Simulation summary

r2SCAN+rVV10 run on α-Al2O3 (0001) (hydroxylated, bridging OH: 15.3 nm⁻²), surface O atom (bonded to 2 Al, and to Ga of the adsorbate; level with the adsorbate-free surface's top heavy atom; one of 2 alike) beside the adsorbed product of the step O-H* + O-GaEt2* → (O)2GaEt* + C2H6 (earlier: GaEt3 binds at O-H and loses Et as C2H6), areal coverage of 0.73 per square nanometer (remark: the product may have lower forms) finished: minimum bond distance r_min(O–Al) = 1.76 Å, longest O-Al bond distance = 1.86 Å, distance from surface O to the bonded Ga atom of the adsorbate = 1.79 Å